Simulation summary

PBEsol+SOC gives MgO₃Pb (R-3, no. 148) (under an applied pressure of 5 GPa) (remark: doubtful: it includes the strain energy of another functional's geometry) an enthalpy relative to the R3c structure of 20.31 meV/atom.